Simulation summary

| Formula | System | Functional | Remark | log₁₀ k (T = 200 °C, k in s⁻¹) | log₁₀ k (T = 300 °C, k in s⁻¹) | log₁₀ k (T = 400 °C, k in s⁻¹) |
|---|---|---|---|---|---|---|
| inward diffusion of H at the Mo(111) surface | the most weakly bound atom of an adsorbed layer of 15.5 H atoms/nm² (8 per cell), with the others left on the surface, from its most stable site up to 2.15 Å deep to that 2.15 to 4.3 Å deep, no tunneling | RPBE + harmonic transition-state theory on rescaled rev-vdW-DF2 geometries and vibrations | not checked against measurements; the saddle leads to a state with another adatom moved | 9.7 | 10.4 | 10.8 |